First-principles data

cubic Sr2NiRhO6 (Fm-3m) was studied in r2SCAN+U, where its density of states effective mass for electrons equals 11 m_e, its 300 K effective density of conduction-band states NC equals 9.3e+20 cm⁻³, its separation between the lowest conduction band and the next one of the same spin equals 0.00 eV, its mh* equals 1.2 m_e, its mdh* equals 2.6 m_e and its hole effective density of states (Nv) at room temperature equals 1.1e+20 cm⁻³.

Within r²SCAN, monoclinic Li4TcH6 (C2/c) is found to have a density of states effective mass for electrons of 2.5 m_e, a 300 K effective density of conduction-band states NC of 9.8e+19 cm⁻³, a separation between the lowest conduction band and the next one of the same spin of 0.29 eV, a spin splitting between the conduction band edges of 1.91 eV, a mh* of 7.5 m_e and a mdh* of 6.9 m_e.

Within r2SCAN+rVV10, tetragonal AgGa5Te8 (P-42m) is found to have a density of states effective mass for electrons of 0.34 m_e, a 300 K effective density of conduction-band states NC of 5.1e+18 cm⁻³, a CB1–CB2 separation of 0.00 eV, a mh* of 0.75 m_e, a mdh* of 3.0 m_e and a hole effective density of states (Nv) at room temperature of 1.3e+20 cm⁻³.

C23H18Ag2N12 (P1) was studied in r2SCAN+rVV10, where its density of states effective mass for electrons equals 18 m_e, its 300 K effective density of conduction-band states NC equals 1.9e+21 cm⁻³, its CB1–CB2 separation equals 0.01 eV, its mh* equals 8.6 m_e, its mdh* equals 7.0 m_e and its hole effective density of states (Nv) at room temperature equals 4.6e+20 cm⁻³.

orthorhombic CsAgNpSe3 (Cmcm) was studied in r2SCAN+rVV10, where its density of states effective mass for electrons equals 6.3 m_e, its 300 K effective density of conduction-band states NC equals 4e+20 cm⁻³, its separation between the lowest conduction band and the next one of the same spin equals 0.00 eV, its spin splitting between the conduction band edges equals 0.93 eV, its mh* equals 1.4 m_e and its mdh* equals 1.6 m_e.

Within r²SCAN, TiSi2O6 (Pbca) is found to have a density of states effective mass for electrons of 10 m_e, a 300 K effective density of conduction-band states NC of 8e+20 cm⁻³, a CB1–CB2 separation of 0.00 eV, a mh* of 4.9 m_e, a mdh* of 4.2 m_e and a hole effective density of states (Nv) at room temperature of 2.2e+20 cm⁻³.

Cs2CuMnS4 (Fddd) was studied in r2SCAN+rVV10, where its density of states effective mass for electrons equals 1.3 m_e, its 300 K effective density of conduction-band states NC equals 3.6e+19 cm⁻³, its separation between the lowest conduction band and the next one of the same spin equals 0.00 eV, its spin splitting between the conduction band edges equals 0.95 eV, its mh* equals 0.95 m_e and its mdh* equals 2.7 m_e.

Within r2SCAN+rVV10, orthorhombic SrCaMgAs2 (Cmc2_1) is found to have a density of states effective mass for electrons of 0.47 m_e, a 300 K effective density of conduction-band states NC of 8.1e+18 cm⁻³, a CB1–CB2 separation of 1.19 eV, a mh* of 0.45 m_e, a mdh* of 0.61 m_e and a hole effective density of states (Nv) at room temperature of 1.2e+19 cm⁻³.